Formula & Space group & lab value & Method & Cohesive energy (E_coh) [eV atom⁻¹] \\
\hline
Li6PO5Br & F-43m & - & AFQMC & 4.566 \\
AgCNS & Cm & - & AFQMC & 4.305 \\
P2Sr3 & P-3m1 & - & AFQMC & 3.580 \\
AlAs & - & cohesive energy 3.78 eV per atom & AFQMC & 3.885 \\
ClF2Li & R-3m & - & AFQMC & 2.874 \\
RbNa2SbO4 & I-42m & - & AFQMC & 3.856 \\
ClHIK & Pm & - & AFQMC & 2.592 \\
InAlPAs & Cc & - & AFQMC & 3.670 \\
rock salt FNa & Fm-3m & cohesive energy 181.8 kcal/mol, or 3.942 eV per atom (experimental atomization energy per formula unit) & AFQMC & 4.018 \\
CaGeTe2 & C2/m & - & AFQMC & 3.523 \\
BiPSe2I2 & Pm & - & AFQMC & 2.567 \\
B5N4As & I-4 & - & AFQMC & 5.861 \\
HNa & P6_3/mmc & HNa (Fm-3m): cohesive energy 1.98 eV per atom & AFQMC & 1.975 \\
AlBiO6Sr2 & I4/m & - & AFQMC & 5.089 \\
CdF2N2 & C2/m & - & AFQMC & 3.932 \\
AgAl2IS3 & Cm & - & AFQMC & 3.919 \\
Sr2CN2F2 & P-3m1 & - & AFQMC & 5.505 \\
SnGe3C4 & Amm2 & - & AFQMC & 5.156 \\
CaGeO6Se & P312 & - & AFQMC & 4.552 \\
B2AsP & Cm & - & AFQMC & 4.915 \\
Al4AsP3 & Pmm2 & - & AFQMC & 4.212 \\
ordered CaS0.5Se0.5 & P4/mmm & - & AFQMC & 4.666 \\
AgInS2 & P-4m2 & - & AFQMC & 3.432 \\
CsFH2Mg & P4/mmm & - & AFQMC & 2.945 \\